Computed values

| Crystal | Space group | Functional | Remark | Result | measured |
|---|---|---|---|---|---|
| Al4PdLa | Pmma, No. 51 | r2SCAN meta-GGA | - | atomic volume 19.4 Å^3/atom | - |
| NbTa10 | C2/m, No. 12 | r2SCAN meta-GGA | - | average Bader volume per Ta atom 18.2 Å³; average Bader volume per Nb atom 17.0 Å³ | - |
| Fr3(B12H12)Br | R-3m | r2SCAN meta-GGA | - | theoretical band gap Eg 5.03 eV | - |
| Pt2CuTe4 | Cmmm, No. 65 | r2SCAN+rVV10 | - | atomic volume 24.8 Å^3/atom | - |
| Ca2Ir2Zn3Sn | Cm | r2SCAN meta-GGA | - | second-order elastic constant C11 86.0 GPa; second-order elastic constant C12 32.3 GPa; second-order elastic constant C13 31.5 GPa; second-order elastic constant C22 118 GPa; second-order elastic constant C23 75.6 GPa; second-order elastic constant C33 87.9 GPa | - |
| Sr3Au4Sb2 | C2/m | r2SCAN+rVV10 | - | second-order elastic constant C11 89.2 GPa; second-order elastic constant C12 51.4 GPa; second-order elastic constant C13 36.8 GPa; second-order elastic constant C22 129 GPa; second-order elastic constant C23 51.3 GPa; second-order elastic constant C33 87.1 GPa | - |
| Ti2ON2 | P1, No. 1 | r2SCAN meta-GGA | - | E above hull 64 meV/atom; atomisation energy per atom 6.49 eV/atom; ρ 4.43 g/cm3 | - |
| Au2CaBaGe2 | P-3m1, No. 164 | r2SCAN meta-GGA | - | Vzz(Ba) -3.78 ×10²¹ V/m²; ηQ(Ba) 0.00; absolute value of the nuclear quadrupole coupling constant of barium 21.6 MHz; highest zero-field quadrupole resonance frequency of the Ba nuclei 10.8 MHz; Vzz(Ca) 1.63 ×10²¹ V/m²; ηQ(Ca) 0.00 | - |
| TlNpSe2F | P21/m | r2SCAN+rVV10 | - | effective hole mass parallel to b 1.5 mₑ; hole eff. mass (5° from a) 9.8 mₑ; effective mass of holes at 5° to the ab-plane normal 36 mₑ | - |
| CoMn2Fe3P6O24 | P1, No. 1 | r2SCAN+U | - | average partial charge on cobalt by Bader partitioning 1.87 e; average partial charge on manganese by Bader partitioning 1.93 e; average partial charge on iron by Bader partitioning 2.05 e; average partial charge on phosphorus by Bader partitioning 3.90 e; average partial charge on oxygen by Bader partitioning -1.47 e | - |
| Ca4GdO10B3 | Cm, No. 8 | r2SCAN shifted to the HSE06 gap | - | refractive index extrapolated to infinite wavelength 1.72; optical dielectric constant 2.95; optical constant n at 589 nm 1.73; optical anisotropy Δn in the long-wavelength limit 0.027; 589 nm birefringence 0.028; Abbe no. 58 | size of the birefringence = 0.033 (single crystal, at 1064 nm) |
| Rh4RuY5 | P4/mmm, No. 123 | r2SCAN meta-GGA | - | rigidity modulus 43.1 GPa; tensile modulus 115 GPa; Poisson ratio 0.34; ρ 8.01 g/cm3; bulk modulus (K) 118 GPa; universal elastic anisotropy index 0.09 | - |
| HfCuCa2Se5 | Cmc21, No. 36 | r2SCAN meta-GGA | - | theoretical band gap Eg 0.00 eV | - |
| IrInSrO6 | P-31c, No. 163 | HSE06 hybrid DFT | - | maximum absolute local magnetic moment on Ir (atomic-sphere integration) 0.76 Bohr magnetons; maximum absolute local magnetic moment on O (atomic-sphere integration) 0.27 Bohr magnetons | - |
| CrMnSb2O8 | Cmmm, No. 65 | r2SCAN+U | - | second-order elastic constant C44 91.5 GPa; second-order elastic constant C55 85.0 GPa; second-order elastic constant C66 39.0 GPa | - |
| HoSm2Tl3Te6 | C2/m, No. 12 | r2SCAN+rVV10 shifted to the HSE06 gap | 4f levels left out | theoretical excess of the optical onset over the energy gap 1.31 eV; direct absorption onset at α = 10 μm⁻¹ 2.75 eV; absorption coefficient at 589 nm from direct transitions 0.14 per μm; maximum theoretical PV efficiency for a 0.5-micrometer-thick absorber (direct absorption only) 5.9 % | - |
| Y2MgCo5B2 | P4/mbm | r2SCAN meta-GGA | - | NN Co–B separation 2.08 Å; NN Y–B separation 2.67 Å; NN Mg–Co separation 2.73 Å | - |
| InPd7Ge2 | I4/mmm, No. 139 | r2SCAN meta-GGA | - | mean interband ε″ (800–2500 nm) 37 | - |
| Ba2PdO6H6 | P21/c, No. 14 | r2SCAN meta-GGA | - | atomic volume 11.2 Å^3/atom | - |
| VNbCP | P-6m2, No. 187 | r2SCAN meta-GGA | - | atomic volume 12.3 Å^3/atom | - |
| LuScO2I2 | C2/m | r2SCAN+rVV10 | - | electron effective mass along the c axis 1.6 mₑ; electron effective mass along b 1.6 mₑ; conduction-band effective mass along the bc-plane normal 25 mₑ | - |
| C4H14Br2N2 | P21/c, No. 14 | r2SCAN+rVV10 | - | energy offset between the first and second valence bands 0.03 eV | - |
| RhTiTe4 | C2/m | r2SCAN+rVV10 | - | average Bader volume per Rh atom 17.2 Å³; average Bader volume per Ti atom 10.8 Å³; average Bader volume per Te atom 33.0 Å³ | - |
| RhRuHf2 | Fm-3m, No. 225 | r2SCAN meta-GGA | - | interband contribution to ε2 at 3 eV 11; interband contribution to ε2 at 5 eV 14 | - |
| Ga3Ru4Ta | I4/mmm, No. 139 | r2SCAN meta-GGA | - | Ta 5d PDOS per atom integrated over occupied states 3.6; DOS-weighted average of E − EF over occupied Ta 5d states -3.20 eV; Ru 4d PDOS per atom integrated over occupied states 7.4; DOS-weighted average of E − EF over occupied Ru 4d states -2.30 eV; Ga 4s PDOS per atom integrated over occupied states 1.0; DOS-weighted average of E − EF over occupied Ga 4s states -7.50 eV | - |
| NiSc4Ge3 | Pmm2, No. 25 | r2SCAN meta-GGA | - | unscreened Drude ħω_p 2.85 eV; minimum unscreened plasma energy over polarizations 1.80 eV; lowest-energy plasmon 15.55 eV; solar energy absorption of an opaque layer 48 %; visible light transmittance of a 10 nm film 33 %; hyperbolic bandwidth 0.00 eV | - |
| C14H14MnN10 | P-1, No. 2 | r2SCAN+rVV10 | - | electron effective mass m* 13.00 mₑ | - |
| Ru3VY2 | P63/mmc, No. 194 | r2SCAN meta-GGA | - | ρ × λ (worst axis) 23.1 ×10⁻¹⁶ Ω m² | - |
| Pt2CuSn | P4/mmm | r2SCAN meta-GGA | - | unscreened Drude ħω_p 6.42 eV; minimum unscreened plasma energy over polarizations 5.35 eV; lowest-energy plasmon 15.17 eV; solar energy absorption of an opaque layer 41 %; visible light transmittance of a 10 nm film 24 %; hyperbolic bandwidth 0.00 eV | - |
| IrRhLaGe2 | P4/nmm, No. 129 | r2SCAN meta-GGA | - | intraband plasma frequency 3.86 eV; RMS Fermi velocity 4.29 ×10⁵ m/s; product of electrical resistivity ρ and carrier mean free path λ 15.2 ×10⁻¹⁶ Ω m²; minimum plasma energy ħω_p 2.20 eV; maximum plasma energy ħω_p 4.47 eV; ρλ product along the best axis 11.9 ×10⁻¹⁶ Ω m² | - |
| In2ScY | Pmmm, No. 47 | r2SCAN meta-GGA | - | largest spin magnetic moment in an atom-centered sphere 0.32 Bohr magnetons | - |
| Ni9CrGe2 | P4/mmm, No. 123 | r2SCAN meta-GGA | - | average partial charge on chromium by Bader partitioning 0.87 e; average partial charge on nickel by Bader partitioning -0.14 e; average partial charge on germanium by Bader partitioning 0.20 e | - |